* Cd2Hg2SSe3 in R3m, rhombohedral, tellurium dopant on a selenium site (TeSe) (next to 3 Cd and 1 Hg), 1 in 12: r2SCAN meta-GGA unit cell dimension a 4.333 Å, unit-cell parameter c 42.45 Å, average of the 4 shortest interatomic distances from the doping site 2.785 Å, relative change in volume per atom 1.284 %
* Mn5O8 in R-3m, Cl substituting for O (3-fold site), 1 in 16: GGA-PBEsol unit cell dimension a 5.738 Å, unit-cell parameter c 14.35 Å, average of the 3 shortest interatomic distances from the doping site 2.307 Å, relative change in volume per atom 2.402 %
* WSTe, 2D sheet: HSE06 hybrid DFT unit cell dimension a 3.341 Å, unit-cell edge length b 5.740 Å, vertical height h between the lowest and highest atoms 3.685 Å
* VW in Pm-3m, cubic, titanium dopant on a vanadium site (Ti_V), 1 in 16: r2SCAN meta-GGA unit cell dimension a 3.072 Å, average of the 8 shortest interatomic distances from the doping site 2.696 Å, relative change in volume per atom 0.607 %
* Ag2MoBr6, 2D sheet: r2SCAN meta-GGA unit cell dimension a 6.928 Å, vertical height h between the lowest and highest atoms 2.990 Å
* Lu2Ni2In in P4/mbm, Ga substituting for In, 1 in 6: r2SCAN meta-GGA unit cell dimension a 7.217 Å, unit-cell parameter c 3.527 Å, average of the 14 shortest interatomic distances from the doping site 3.120 Å, relative change in volume per atom -1.029 %
* AuAgS4 in P2/c, P substituting for S (site 1 of 2), 1 in 16: r2SCAN meta-GGA unit cell dimension a 8.038 Å, unit-cell edge length b 4.203 Å, unit-cell parameter c 8.679 Å, mean dopant–nearest-neighbour distance 2.060 Å, relative change in volume per atom -0.323 %
* Sc2Se in Pnma, orthorhombic: r2SCAN meta-GGA unit cell dimension a 7.270 Å, unit-cell edge length b 3.569 Å, unit-cell parameter c 9.465 Å, ρ_calc 4.568 g/cm3, nearest-neighbor distance averaged over all atoms 2.751 Å, shortest nearest-neighbor distance 2.742 Å
* Sr3Ti2O6 in I4/mmm, tetragonal: r2SCAN meta-GGA unit cell dimension a 3.908 Å, unit-cell parameter c 20.08 Å
* Ti3AgS6 in P-31c, trigonal, bromine dopant on a sulfur site (BrS), 1 in 24: r2SCAN meta-GGA unit cell dimension a 5.972 Å, unit-cell parameter c 12.84 Å, average of the 4 shortest interatomic distances from the doping site 2.835 Å, relative change in volume per atom 1.063 %
* AlBN2 in Imm2, zinc dopant on a boron site (site 1 of 3), 12.5% Zn doping: r2SCAN+D3(BJ) (remark: doubtful: the cells may differ in a second way, such as a distortion that only some of them made, so their differences needn't come from the stated change) unit cell dimension a 2.743 Å, unit-cell parameter c 4.676 Å, relative change in volume per atom 4.993 %
* perovskite YbCrO3, sulfur dopant on an oxygen site (SO) (5-fold site), 1 in 24: GGA-PBEsol unit cell dimension a 5.561 Å, unit-cell edge length b 7.459 Å, unit-cell parameter c 5.163 Å, average of the 2 shortest interatomic distances from the doping site 2.184 Å, relative change in volume per atom 2.937 %
* Cu2ZnSnS4 in I-42m, V substituting for Cu, 1 in 8: r2SCAN meta-GGA unit cell dimension a 5.462 Å, unit-cell parameter c 10.85 Å, average of the 4 shortest interatomic distances from the doping site 2.363 Å, relative change in volume per atom 2.070 %
* Sr3Bi2S4Te2 in R-3m, rhombohedral, cesium dopant on a strontium site (CsSr) (site 2 of 2), 1 in 9: r2SCAN+D3(BJ) unit cell dimension a 4.281 Å, unit-cell parameter c 61.80 Å, average of the 6 shortest interatomic distances from the doping site 3.295 Å, relative change in volume per atom 1.015 %
* SrPb2O2Cl2 in C2/m, monoclinic: r2SCAN+rVV10 unit cell dimension a 13.24 Å, unit-cell edge length b 3.885 Å, unit-cell parameter c 8.109 Å, ρ_calc 6.008 g/cm3, nearest-neighbor distance averaged over all atoms 2.469 Å, average nearest-neighbor distance around Cl (CN = 2) 2.872 Å
* Mn4As6S3 in R3m, P substituting for As (site 2 of 4), 1 in 12: r2SCAN meta-GGA unit cell dimension a 6.721 Å, unit-cell parameter c 16.56 Å, average of the 4 shortest interatomic distances from the doping site 2.336 Å, relative change in volume per atom -1.550 %